DFT results

Mo native oxide, modeled as a-MoO3 with 4.1 OH/nm², reaction [C4H9S]* + MoO2Cl2 → Cl* + [C4H9S]MoO2Cl at a full inhibitor layer of butanethiol (bound by BuSH + OH* → C4H9S* + H2O; 4.1 per nm²), at a gas pressure of 10 Pa, in a 1.46 nm² simulation cell by transition-state theory on HSE06-D3(BJ)//r2SCAN+rVV10 (remark: not checked against measurements; no saddle was found; one patch of a glass that a learned potential made; the products lie above the transition state; with estimated vibrations) -> decadic logarithm of the reaction probability per incident molecule at 400 °C -12.4
hydrogen transfer from adsorbed C2H4 to the Si-terminated (10-11) surface of hexagonal MoSi2 to form adsorbed CH2CH by harmonic transition-state theory on optB88-vdW//rev-vdW-DF2 (remark: the same calculation in rev-vdW-DF2 missed its lab check on barriers) -> lg(k_fwd/s⁻¹) at 200 °C 5.6, lg(k_fwd/s⁻¹) at 300 °C 6.8, lg(k_fwd/s⁻¹) at 400 °C 7.7, log10 of the backward rate constant in site⁻¹ s⁻¹ at 300 °C and unit coverages 7.1, log10 of the probability of reaction per surface impingement from the gas at 300 °C 0.0
Si in #227, cleavage fracture on a (111) plane decorated with Ga_Si substitutional defects, 1 Ga per 4 primitive in-plane unit cells (planar density 1.95 × 10¹⁴ cm⁻²), electrically neutral cell, fracture plane between layers initially 2.36 Å apart by r2SCAN meta-GGA (remark: not checked against measurements; may depend on the slab's thickness; less certain, as the guest may lift the face's reconstruction) -> change in relaxed work of separation per Ga atom (bulk-to-surface segregation energy, negative if embrittling) -0.83 eV, relative change in relaxed work of separation with respect to the pure crystal -8.6 %, relaxed cleavage energy (sum over both faces) 2.77 J/m^2
TiSi2 (titanium silicide) in #70, suspended (001)-oriented film, 0.64 nm in thickness,, cell axes a, b, c in order of increasing length, atomic layers: 3, temperature: 300 K, transport direction: [100] by r2SCAN meta-GGA (remark: not checked against measurements) -> width-normalised Sharvin conductance GSh/W 5.07 G₀/nm, ballistic electrical conductance divided by cross-section area 0.615 ×10¹⁵ S/m², ballistic conductance per unit area relative to bulk 0.919, CRTA conductivity divided by the bulk value at identical τ 0.495
gaseous PdOF, name: fluorooxopalladium by B2GP-PLYP-D3(BJ)//ωB97X-D3(BJ) (remark: the doublet is spin-contaminated, so the true gap may differ much) -> relative electronic energy of the doublet state (quartet = 0) 0.35 eV
IrAl intermetallic in #221, freestanding 0.59-nm-diameter nanowire oriented along the [100] direction, longitudinal transport at 300 K, one 6-atom Al3Ir3 unit per period by PBEsol on rescaled r2SCAN geometries (remark: not checked against measurements; functionals differ widely on its moments; its moments gain little, and may vanish with more k-points) -> ballistic Landauer conductance 4.98 G₀, ballistic electrical conductance divided by cross-section area 1.44 ×10¹⁵ S/m², ballistic conductance per unit area relative to bulk 4.20, CRTA conductivity divided by the bulk value at identical τ 2.48
InGaZnO4 (indium gallium zinc oxide) in #10, vanadium incorporated on the gallium sublattice, Ga and Zn ordered in rows, charge +1, spin 1/2, about Cs symmetry, nucleus: O with 1 Ga at 1.87 Å, 2 Zn at 2.02 Å and 1 V at 2.12 Å, 2.12 Å from the atom with the most spin by HSE06 hybrid DFT -> ¹⁷O HFC principal value Aii (lowest in magnitude) 0.42 MHz, intermediate-magnitude principal value of the ¹⁷O hyperfine tensor 3.13 MHz, oxygen-17 hyperfine interaction tensor eigenvalue farthest from zero 4.07 MHz, core spin-polarisation contribution to A_iso(¹⁷O) -0.46 MHz
4H-SiC in #186, nitrogen incorporated on the carbon sublattice paired with the nitrogen interstitial, 4H polytype, charge 0, Cs symmetry, local vibrational mode: the 4th highest of 5, in a phonon gap by r2SCAN meta-GGA (remark: its lab check passed, but had no case like this) -> ¹⁴N → ¹⁵N isotope shift of the harmonic frequency with both defect N atoms substituted -6.4 1/cm
gas-phase dissociative electron attachment e⁻ + Te(tBu)2 → Te(tBu)⁻ + tBu by r2SCAN-D4//ωB97X-D3(BJ) (remark: not checked against measurements) -> minimum energy thermochemically required for the reaction at 0 K -0.11 eV
monoclinic HfO2 (P21/c) alloyed with Ti at 25% of the metal sites, unstressed, disorder represented by a single Hf24Ti8O64 quasirandom cell by HSE06 hybrid DFT (remark: not checked against measurements) -> average high-frequency dielectric constant ε∞ 4.62
electron-impact fragmentation of GaHF2 gas into the cation GaF2⁺ and the atomic anion H⁻ by r2SCAN-D4//ωB97X-D3(BJ) (remark: not checked against measurements) -> minimum energy thermochemically required for the reaction at 0 K 11.98 eV
N2 adsorbed on Si-terminated IrSi(011) (axes b < a < c) by optB88-vdW//rev-vdW-DF2 (remark: the same calculation in rev-vdW-DF2 missed its lab check) -> chemisorption or physisorption energy (negative if bound) -0.15 eV, formation energy ΔEf with respect to gaseous NH3 and H2 1.40 eV
the reaction SiH2I2* → SiHI2* + H* on Mo(111) by harmonic transition-state theory on rev-vdW-DF2 (remark: this method missed its lab check on barriers; the path may rise further; it probably has a faster way to split; only an estimate, as no saddle converged) -> lg(k_fwd/s⁻¹) at 200 °C 6.9, lg(k_fwd/s⁻¹) at 300 °C 7.9, lg(k_fwd/s⁻¹) at 400 °C 8.6, log10 of the backward rate constant in site⁻¹ s⁻¹ at 300 °C and unit coverages -11.6, log10 of the probability of reaction per surface impingement from the gas at 300 °C 0.0
gaseous SiMe3(nPr)⁺, doublet, cation of: trimethyl(propyl)silane by ωB97X-D3(BJ) -> Hirshfeld charge on Si 0.50 e, Hirshfeld charge on each CH3 ligand 0.03 e, Hirshfeld charge on the propyl ligand 0.41 e, Hirshfeld Nα − Nβ for the Si atom 0.18, Hirshfeld spin population of each methyl group bound to the central atom 0.04, Hirshfeld spin population on the propyl ligand 0.70
wurtzite InN in #186, sulfur incorporated on the nitrogen sublattice, Δμi = 0 for all elements, relative to the elemental phases by HSE06 hybrid DFT (remark: an unsure finite-size correction; not checked against measurements) -> ΔHf (EF = E_VBM + Eg/2) -2.10 eV, equilibrium charge state for a mid-gap Fermi level 1 e, formation energy at the VBM for charge state +1 -2.43 eV
clean (0001) facet of Ru, reaction Ru(EtCp)(NC4H4) → C11H12NRu* + H* (by C-H scission; Ru(EtCp)(NC4H4) = (ethylcyclopentadienyl)(pyrrolyl)ruthenium) at a full inhibitor layer of (dimethylamino)trimethylsilane (bound by SiMe3(NMe2) → SiC5H14N* + ½ H2; 1.9 per nm²), surface cell area 1.57 nm² by optB88-vdW//r2SCAN+rVV10 (remark: not checked against measurements; the inhibitors move aside, over an unknown barrier; the top may be a constrained point on the way into the layer) -> transition-state energy referenced to the reactants at infinite separation -0.40 eV, ETS(inhibited) − ETS(uninhibited), each at its best site 2.53 eV